crystal  system  functional  remark  result
HCl on clean tetragonal SrTiO3(001) with an outermost SrO layer  coverage 0.83 per nm², intact  rev-vdW-DF2//r2SCAN+rVV10  not checked against measurements; the real surface's reconstruction is left out; at best metastable, as a reacted form is lower in r2SCAN+rVV10  adsorption energy (negative if bound) -0.26 eV
Rh(CH2CHCH2)(CO)2 on Al/Rh-terminated RhAl(110)  -  RPBE//rev-vdW-DF2  the same calculation in rev-vdW-DF2 missed its lab check  adsorption energy (negative if bound) -1.47 eV; formation energy (against Rh(s), CH4(g), H2O(g) and H2(g)) 6.25 eV
N2 on a (2×2)-O overlayer at hcp hollows on Ru(0001), θ_O = 1/4 ML  coverage 0.99 per nm², intact  r2SCAN+rVV10  not checked against measurements  adsorption energy (negative if bound) -0.95 eV
MeNH2 adsorbed on amorphous SiO2 with 4.1 OH per nm²  coverage 0.69 per nm², intact  ωB97M-V//r2SCAN+rVV10  the same calculation in r2SCAN+rVV10 missed its lab check; one small patch, and a learned potential made the glass; the surface is metastable, as it has a lower form  adsorption energy (negative if bound) -0.89 eV
acetic acid adsorbed on Si(110), with one H on each top Si atom  coverage 0.80 per nm², intact  HSE06-D3//r2SCAN+rVV10  not checked against measurements; at best metastable, as a reacted form is lower in r2SCAN+rVV10  adsorption energy (negative if bound) -0.26 eV
O3 adsorbed on β-Si3N4(0001) with 6.0 NH2 and 6.0 NH per nm²  coverage 0.67 per nm², intact  rev-vdW-DF2//r2SCAN+rVV10  not checked against measurements; the gap nearly closes, so it's sensitive to the cell and method; at best metastable, as a reacted form is lower in r2SCAN+rVV10  adsorption energy (negative if bound) -0.63 eV
enol-Hacac(ads) on pristine RuO2(110)  coverage 0.85 per nm², intact  r2SCAN+rVV10  this method missed its lab check; the slab's magnetism is unchecked; the slab's magnetism is probably much exaggerated; at best metastable, as a reacted form is lower in r2SCAN+rVV10  adsorption energy (negative if bound) -2.21 eV
Si2H6 on Co/Si-terminated CoSi(100)  -  RPBE//rev-vdW-DF2  the same calculation in rev-vdW-DF2 missed its lab check; some starts fell apart, so it may be short-lived  adsorption energy (negative if bound) -1.33 eV; formation energy (against SiH4(g) and H2(g)) -1.21 eV
RhCl(CO)2 on O-precovered Rh(111) (9.9 O/nm²)  1.01 nm² cell  optB88-vdW//rev-vdW-DF2  the same calculation in rev-vdW-DF2 missed its lab check on clean surfaces; the layer rearranges into a higher form than its reference, and a lower one may exist; the search may have missed a lower arrangement of the layer  adsorption energy (negative if bound) -2.07 eV; change in adsorption energy from the clean surface (positive if weaker) 1.46 eV
O2–graphene adsorption complex (freestanding sheet)  coverage 0.77 per nm², intact  RPBE-D3//r2SCAN+rVV10  not checked against measurements  adsorption energy (negative if bound) -0.10 eV
TiF4 adsorbed on Al-terminated Al3Ti(110)  -  optB88-vdW//rev-vdW-DF2  the same calculation in rev-vdW-DF2 missed its lab check  adsorption energy (negative if bound) -2.48 eV; formation energy (against Ti(s), HF(g) and H2(g)) -8.46 eV
MoOCl4 on O-precovered Mo(110) (6.2 O/nm²)  1.12 nm² cell  optB88-vdW//rev-vdW-DF2  the same calculation in rev-vdW-DF2 missed its lab check on clean surfaces; an adsorbed state may be short-lived; it may split as it lands  adsorption energy (negative if bound) -4.85 eV; change in adsorption energy from the clean surface (positive if weaker) 1.13 eV